Computed values

HSE06 run on Mg8SbAs3N2 in Amm2 (remark: doubtful: it includes the strain energy of another functional's geometry) finished: energy of mixing from Mg4Sb2N and Mg4As2N in the I4/mmm structure = 12.37 meV/atom
HSE06 run on As1 Mg4 N1 Sb1 in Cmcm, no. 63 (remark: doubtful: it includes the strain energy of another functional's geometry) finished: energy of mixing from Mg4Sb2N and Mg4As2N in the I4/mmm structure = 18.39 meV/atom